Calculated properties

Within r2SCAN+rVV10, BaAu₃In₃ (Pmmn) is found to have a magnetization M of 0.00 Bohr magnetons per atom.

NiCu₈ (P-3m1) was studied in r2SCAN (remark: the magnetic order is undecided), where its magnetization M equals 0.00 Bohr magnetons per atom.

Hf₃Ta₃N (Fd-3m) was studied in r2SCAN, where its magnetization M equals 0.00 Bohr magnetons per atom.

half-Heusler ScNiSb was studied in r2SCAN+rVV10, where its magnetization M equals 0.00 Bohr magnetons per atom.